InAl2P3 (space group Imm2, no. 44), under 2 GPa pressure by r2SCAN → lattice constant a 3.933 Å, unit-cell parameter b 11.80 Å, c 5.570 Å, crystallographic density Dx 3.362 g/cm3, mean nearest-neighbour distance 2.374 Å, minimum first-shell distance around Al 2.343 Å
chalcopyrite AgInSe2 (space group I-42d), +0.5% biaxial strain in the (110) plane by HSE06 → lattice constant a 6.169 Å, c 11.95 Å, crystallographic density Dx 5.558 g/cm3, mean nearest-neighbour distance 2.625 Å, minimum first-shell distance around Ag 2.678 Å, longest Ag–X distance (X = first-shell neighbor) 2.682 Å; vs lab value: unstrained AgInSe2 (chalcopyrite, I-42d): a = 6.09 Å (300 K), density 5.81 g/cm³ (X-ray)
MgCdO2 (space group R3m), at 4 GPa by r2SCAN → lattice constant a 3.324 Å, c 16.91 Å, crystallographic density Dx 5.194 g/cm3, mean nearest-neighbour distance 2.000 Å
IrPdCuGa (space group F-43m, no. 216), under 5 GPa pressure by r2SCAN → lattice constant a 5.950 Å, crystallographic density Dx 13.62 g/cm3, mean nearest-neighbour distance 2.576 Å, minimum first-shell distance around Ga 2.576 Å, longest Ga–X distance (X = first-shell neighbor) 2.576 Å, volumetric strain -2.187 %
In3Ga3S3Te2Se (space group P31m) by r2SCAN+D3(BJ) → lattice constant a 6.764 Å, c 8.317 Å, crystallographic density Dx 4.959 g/cm3, mean nearest-neighbour distance 2.543 Å
Ti3TaIn2 (space group P4/mmm, no. 123) by r2SCAN → lattice constant a 3.314 Å, c 10.12 Å, crystallographic density Dx 8.280 g/cm3, mean nearest-neighbour distance 2.861 Å, minimum first-shell distance around Ta 2.783 Å, longest Ta–X distance (X = first-shell neighbor) 2.783 Å
Ir4Pt (space group I4/m, no. 87) by r2SCAN → lattice constant a 6.107 Å, c 3.863 Å, crystallographic density Dx 22.22 g/cm3, mean nearest-neighbour distance 2.698 Å, Pt–neighbour distance averaged over the 12 closest atoms 2.739 Å
FeCo2Ga3 (space group P4/mmm, no. 123) by PBEsol → lattice constant a 2.843 Å, c 8.519 Å, crystallographic density Dx 9.232 g/cm3, mean nearest-neighbour distance 2.454 Å
SrAl2C2 (space group P-3m1, no. 164), (0001) in-plane biaxial strain of -1% by r2SCAN → lattice constant a 3.483 Å, c 6.610 Å, crystallographic density Dx 3.959 g/cm3, mean nearest-neighbour distance 2.219 Å, minimum first-shell distance around C 2.066 Å, longest C–X distance (X = first-shell neighbor) 2.150 Å
galena (PbS) (space group Fm-3m) by PBEsol → lattice constant a 5.908 Å, crystallographic density Dx 7.707 g/cm3, mean nearest-neighbour distance 2.954 Å, S–neighbour distance averaged over the 6 closest atoms 2.954 Å; vs lab value: a = 5.94 Å (cubic), density 7.5 g/cm³ (cubic)
ordered Si0.25Ge0.75 (space group R3m, no. 160), (0001) in-plane biaxial strain of +3% by r2SCAN → lattice constant a 4.085 Å, c 38.49 Å, crystallographic density Dx 4.406 g/cm3, mean nearest-neighbour distance 2.435 Å, minimum first-shell distance around Ge 2.403 Å, longest Ge–X distance (X = first-shell neighbor) 2.490 Å
InSn (space group Pm-3m, no. 221) by r2SCAN → lattice constant a 3.778 Å, crystallographic density Dx 7.190 g/cm3, mean nearest-neighbour distance 3.272 Å